Calculated properties

optB88-vdW//rev-vdW-DF2 gives Ru(C2H5)Cp(CO)2* → Ru(C2H4)Cp(CO)2* + H* on Ru(101̄5) with 4.1 co-adsorbed C₂H₅ per nm² (surface cell area 1.69 nm²) (remark: the same calculation in rev-vdW-DF2 missed its lab check on clean surfaces' barriers) an Ea from the adsorbed reactant of 1.06 eV.
r2SCAN gives a Zn atom (with a share of the trapped electrons; neighbours O at 1.95, 2.02 and 2.02 Å; nearest metal In at 2.55 Å; 4.16 Å from the defect) at interstitial H (charge -1; as a hydroxyl; nearest metals Zn at 2.4 Å, Zn at 2.4 Å, Zn at 2.7 Å, Zn at 2.7 Å and Zn at 3.0 Å) in amorphous indium zinc oxide with an atomic In:Zn ratio of 1:5 (remark: a learned potential made the glass; it may ionize in a larger cell; metals trap two of the electrons, and in HSE06 such forms are almost never as stable as charge +1; includes a lasting rearrangement of the glass) a number of s electrons gained within the atom's sphere on introducing the defect of 0.06.
optB86b-vdW on r2SCAN geometries gives Cr diffusion via vacancies in titanium trialuminide (I4/mmm, No. 139) (starting from Cr_Al + V_Al, lowest-energy pair with Cr moved to the Ti site) (remark: not checked against measurements; an upper bound; activation energies built on it missed their lab check) an Em in the (001) plane of 1.10 eV, an upper bound on the migration barrier for three-dimensional diffusion of 1.37 eV and an energy of the highest solute–vacancy exchange transition state above the lowest-energy solute–vacancy pair of 0.85 eV.
HSE06+D3(BJ)//r2SCAN+rVV10 predicts that a 4-atom zinc nucleus on the surface of monolayer MoSe₂ (unreacted with the surface) (remark: the same calculation in r2SCAN+rVV10 missed its lab check) has a heaped or upright form energy, taken relative to the flat-lying form of 0.12 eV.
r2SCAN+rVV10 gives a single Pd adatom on the Ir(100) surface (remark: this method missed its lab check on metal adatoms) an adatom binding energy relative to the free atom (negative = bound) of -4.769 eV.
HSE06 on r2SCAN geometries gives an In atom (bonded to 5 O; 3.73 Å from the defect) at an O vacancy holding one H (charge +1; as H on metal; the missing O was bonded to 2 In and 2 Zn; nearest metals Zn at 1.7 Å, In at 2.0 Å, In at 2.6 Å, Zn at 2.8 Å and Zn at 3.0 Å) in amorphous mixed oxide of indium, gallium and zinc in the atomic proportions 5:1:6 (remark: such values missed their lab check, which had only other elements; a learned potential made the glass) an indium-115 quadrupolar coupling C_Q of 88 MHz.
G0W0@ωB97X-D3(BJ)//ωB97X-D3(BJ) gives gaseous Nb(OEt)2 (name: diethoxoniobium) (remark: not checked against measurements) an electron binding energy of occupied level 7, numbered downward from the highest with degenerate levels taken together of 13.6 eV, an electron binding energy of occupied level 8, numbered downward from the highest with degenerate levels taken together of 14.1 eV, an electron binding energy of occupied level 9, numbered downward from the highest with degenerate levels taken together of 14.5 eV, an electron binding energy of occupied level 10, numbered downward from the highest with degenerate levels taken together of 15.3 eV, an electron binding energy of occupied level 11, numbered downward from the highest with degenerate levels taken together of 16.0 eV and an electron binding energy of occupied level 12, numbered downward from the highest with degenerate levels taken together of 16.3 eV.
HSE06-D3(BJ)//r2SCAN+rVV10 gives the reaction SiH3CH3(g) → SiH3* + CH3* (dissociative adsorption) at the two atoms of the upper terrace's last dimer (bare Si and bare Si) on otherwise H-covered Si(001)-2×1 with rebonded SB steps (4.73 nm² cell) (remark: r2SCAN+rVV10 missed its lab check on barriers; a bare dimer is flat rather than buckled in some state) a transition-state energy relative to the adsorbed state of 1.25 eV, an apparent activation energy (TS relative to the separated reactants) of 0.81 eV, an energy barrier of the reverse step of 3.21 eV and an Ea,overall (largest energy increase from any state to a later one) of 1.25 eV.
r2SCAN on HSE06 geometries gives the point defect Cr_Ge in argutite (germanium dioxide) (charge -1, spin 3/2, about D2h symmetry, nucleus: O with 3 Ge at 1.87 to 1.92 Å, 3.94 Å from the atom with the most spin, mean of 8 alike) (remark: in a test radical the isotropic part was over 25% off the all-electron value) an isotropic hyperfine parameter a for ¹⁷O of -0.50 MHz and an anisotropic ¹⁷O hyperfine coupling constant b (A∥ = a + 2b) of -0.21 MHz.
PBEsol gives interstitial Cl at the 1/2⟨110⟩ 60° dislocation in platinum (Fm3̄m, No. 225) (1/2⟨110⟩(111) slip system, dislocation line along ⟨110⟩, one defect every 8.3 Å along the dislocation) a distance between Cl and its closest neighboring atom at the core of 2.34 Å, a q_Löwdin(Cl) at the dislocation core of 0.00 e, a distance r from the core center, most stable site of 1.9 Å and a ΔV/V (Voronoi) of its most favorable site in the clean core of 5.4 %.
RPBE//r2SCAN+rVV10 predicts that the etch step Br(g) → Br (on the site's own Ge), with none of the surface's bonds parted (the first reaction of Br• near the Ge-Ge dimer bond of (*Ge)2(*GeCl)GeCl) on Ge(100)-(2×1) passivated with one Cl per dimer atom (two per dimer) (1.28 nm² surface cell) (remark: not checked against measurements; its electronic state is in doubt; without the halogen atom's spin-orbit coupling) has an energy of the product relative to the separated reactants of -0.41 eV.
HSE06 ΔSCF on r2SCAN+rVV10 geometries gives an O atom (in C2H5OSb; bonded to C and Sb) of the adsorbed product of the step O-Sb(OEt)2* + H → O-Sb(OEt)* + EtOH (earlier: Sb(OEt)3 binds at O-H and loses OEt as EtOH) on α-cristobalite SiO₂(101) slab with single (Q3) silanols at a coverage of 4.9 nm⁻² (coverage 0.61 × 10¹⁴ cm⁻²) (remark: not checked against measurements; the product may have lower forms; less sure, as electrons probably drifted into a level that the hole pulls down) a core-level O 1s binding-energy shift (relative to O bonded to C and Sb in gaseous Sb(OEt)3) of -0.28 eV.
ωB97M-V//r2SCAN+rVV10 predicts that the reaction Co(NMe3)2* + 2 Cl* → CoCl2(NMe3)2(g) at the added Co atom (originally bonded to 4 Cl) on CoCl₂(101̄4) + 1 CoCl₂ unit (1.49 nm² surface cell) (remark: not checked against measurements) has an etch product desorption energy of 1.51 eV.
binary-encounter-Bethe (BEB) theory on G0W0 levels//ωB97X-D3(BJ) predicts that gaseous Hf(MeCp)2 (name: bis(methylcyclopentadienyl)hafnium) (remark: not checked against measurements; a ground state's spin is unsure) has a peak electron-impact total ionization cross section (TICS) of 37.5 Å² and an electron energy at which the ionization cross section peaks of 66 eV.
r2SCAN+rVV10 predicts that the removal of one surface atom as CoF3(g) on initially bare Si-Co-Si-trilayer-terminated CoSi₂(111) after adsorption of 3.6 F per nm² (1.10 nm² surface cell) (remark: not checked against measurements; an upper bound) has a minimum removal energy over the sites sampled, any ligands coming from the surface of 8.10 eV.
optB86b-vdW on r2SCAN geometries predicts that Os diffusion via vacancies in niobium nitride (P6̄m2, No. 187) (substitutional on the N site, paired with a N vacancy, chemical potentials limited by the elemental phases or spontaneous vacancy formation, competing compounds neglected) (remark: the same calculation in r2SCAN missed its lab check; may not be converged with the cell's size; diffusion in real samples may be far faster) has a diffusion activation energy at the equilibrium vacancy concentration under Nb-rich conditions of 3.26 eV and a diffusion activation energy at the equilibrium vacancy concentration under N-rich conditions of 5.93 eV.
rev-vdW-DF2//r2SCAN+rVV10 gives the reaction B(C2H5)3(g) + H* → B(C2H5)2* + C2H6(g) (exchange with a surface group; the molecule's C atom bonds to the surface group's H atom, and the rest of the molecule stays on the surface) at a surface In atom on InN (0001) face covered with adsorbed hydrogen (75% H coverage of the top-layer atoms, lateral cell area 1.30 nm²) (remark: not checked against measurements) a ΔE_ads before reaction (negative if bound) of -0.59 eV, an overall reaction energy, from separated reactants to separated products of -0.24 eV, a reaction energy from separated reactants to adsorbed products, before desorption of -0.40 eV and an E_des of the gaseous product of 0.17 eV.
r2SCAN predicts that an O atom (bonded to 1 In and 2 Ga; 3.69 Å from the defect) at an O vacancy holding one H (charge -1; as H on metal; the missing O was bonded to 1 In and 2 Ga; nearest metals Ga at 1.8 Å, In at 2.1 Å, Ga at 2.1 Å, Ga at 3.4 Å and Ga at 3.6 Å) in amorphous In-Ga oxide (In:Ga = 1:5) (remark: not checked against measurements; a learned potential made the glass; metals trap two of the electrons, and in HSE06 such forms are almost never as stable as charge +1; without the cell's charged background, about 0.2 eV higher per unit of positive charge; with the core hole its sign may differ) has an initial-state ΔBE(O 1s) vs. the O mean in the defect-free film of -0.49 eV and an O 1s binding energy shift in the initial-state approximation, relative to the same atom without the defect of -0.03 eV.
r2SCAN+rVV10//rev-vdW-DF2 predicts that solid C3H6NSb (SMILES [CH3][Sb]([CH3])[C]#N) (molecular crystal, space group C2/c, 4 formula units per primitive cell) (remark: the same calculation in rev-vdW-DF2 missed its lab check on differences between like compounds; melting and decomposition are ignored) has a log10 VP (Pa, 25 °C) of -0.2, a log10 VP (Pa, 75 °C) of 1.9, a log10 VP (Pa, 125 °C) of 3.5 and a sublimation point at 1 Torr of 354 K.
r2SCAN+rVV10 on rev-vdW-DF2 geometries predicts that an ordered monolayer of the thiol C7H8S (R-SH → RS* + ½ H2, R = benzyl) on clean Al(111) (3.63 molecules/nm², 1 per cell) (remark: not checked against measurements) has a substrate workfunction (WF) before SAM deposition of 4.17 eV.
PBE0-D3(BJ) on r2SCAN+rVV10 geometries predicts that the reaction Si-Si + H2S → Si-SH + H-Si of one molecule with one Si-Si bond in hydrogenated amorphous silicon, with 10% H (modelled as H12Si108) (mean over 3 typical bonds) (remark: barely checked against measurements; a learned potential made the glass; some cells of the glass have a lower form; probably about 0.2 eV too low, to judge by coupled cluster on molecules; many such bonds gave no path; at some sites the attacked bond doesn't fully break) has a transition-state energy relative to the gas-phase molecule and pristine glass of 1.74 eV.
TASK predicts that a Si vacancy near the interface of Al2O3 on 4H-SiC(0001) (4.0 Å into the 4H-SiC from interface 2, the C face, (000-1), of 4H-SiC against Al2O3, at a site bonded to 4 C) (remark: one site in one model; a metastable level in HSE06; the defect moves or rebonds away from this site; includes a wider rearrangement of the stack; involves a charge that breaks a bond of the interface's own; a broken-symmetry spin state; the same calculation in HSE06 missed its lab check) has a 0/-1 CTL referenced to the 4H-SiC VBM of 1.38 eV.
HSE06 gives the S_O–W_Hf center in monoclinic hafnium oxide (P2₁/c, No. 14) (most stable configuration of each charge state) (remark: not checked against measurements) a relaxation volume ΔV_rel of the +2 charge state, Fermi energy at the valence band edge of -0.3 Å³, a relaxation volume (charge state +2, electron reservoir at the CBM) of -0.2 Å³, a ∂E^f/∂ε_biax, (001) plane, tensile ε > 0, q = +2, EF = VBM of -134 meV/% and a linear coefficient of E_f(ε) for uniaxial stress in the [100] direction, ε > 0 in tension, charge state +2, εF at the VBM of 72 meV/%.
HSE06 on r2SCAN geometries gives an O vacancy holding one H (charge 0; as H on metal; the missing O was bonded to 1 In, 1 Ga and 1 Zn; nearest metals Ga at 2.1 Å, Zn at 2.2 Å, In at 2.5 Å, Zn at 3.0 Å and Zn at 3.5 Å) in amorphous mixed oxide of indium, gallium and zinc in the atomic proportions 4:2:3 (remark: not checked against measurements; a learned potential made the glass; it may ionize in a larger cell; this form is never the stable one in HSE06) a standard deviation of the complete electron paramagnetic resonance line shape from hyperfine coupling to indium, gallium and hydrogen nuclei of 116.2 mT, a standard deviation of the complete electron paramagnetic resonance line shape from hyperfine coupling to all indium, gallium and hydrogen nuclei but the single largest contributor of 21.5 mT and a participation ratio P of the spin distribution (~170-atom cell, whole cell = 1) of 0.025.
PBEsol on r2SCAN geometries predicts that the point defect Sb_C in vanadium aluminum carbide (P6₃/mmc, No. 194) (remark: not checked against measurements) has a defect formation energy of dissolved Sb, carbon chemical potential from diamond, Sb from its bulk of 8.28 eV.
LAK on r2SCAN geometries predicts that an O atom (bonded to 2 In and 2 Ga; 2.78 Å from the defect) at interstitial H (charge -1; as H on metal; nearest metals Zn at 1.6 Å, In at 2.1 Å, In at 2.6 Å, In at 3.0 Å and In at 3.4 Å) in amorphous mixed oxide of indium, gallium and zinc in the atomic proportions 2:1:2 (remark: such values missed their lab check; a learned potential made the glass; usually not the lowest form at this charge) has an oxygen-17 quadrupolar coupling C_Q of 2.00 MHz.
HSE06 ΔSCF on r2SCAN geometries gives Be on In's site in zinc-blende InP (F-43m) (charge -1, atom: P with 1 Be at 2.24 Å and 3 In at 2.56 Å, 2.2 Å from the defect) (remark: such values missed their lab check, which had only other elements; one k-point can split like atoms by about 0.3 eV) a P 2p core-level shift relative to the perfect crystal of -0.37 eV.
r2SCAN gives an O atom (bonded to 1 Ga and 3 Zn at 1.88 to 2.22 Å) in amorphous gallium zinc oxide with an atomic Ga:Zn ratio of 1:2 (no defects, quench #6) (remark: such values missed their lab check; a learned potential made the glass) an oxygen-17 quadrupolar coupling C_Q of -2.64 MHz and a quadrupolar asymmetry of 0.81.
r2SCAN+rVV10 gives the reaction CCTBA → CO* + C11H10Co2O5* (dissociative adsorption) on clean Rh(111) (0.99 nm² surface cell) (remark: r2SCAN+rVV10's magnetism here may be an artefact) a net charge of the reacting Rh atom from Bader analysis of the transition state of 0.07 e, a net charge of the reacting Co atom from Bader analysis of the transition state of 0.63 e and a net charge of the reacting C atom from Bader analysis of the transition state of 0.63 e.
PBEsol on r2SCAN geometries predicts that the point defect Mgᵢ in niobium carbide (Fm3̄m, No. 225) (remark: not checked against measurements; the ideal crystal is unstable in this method) has a solution energy of Mg relative to bulk Mg of 8.80 eV.
rev-vdW-DF2 predicts that substitutional Rh on one Al site 5.8 Å below the Al-terminated RuAl(100) surface (remark: this method missed its lab check on pure metals) has a Rh-for-Al substitution energy vs. solid rhodium and aluminum of 2.19 eV.
r2SCAN+rVV10 gives rock salt AlN with Mg on 6.25% of the cation sites and W on 2.08% of the cation sites (stress-free, one quasi-random Al44Mg3WN48 cell) an effective coordination number around N of 5.9 and a mean N bond length of 2.027 Å.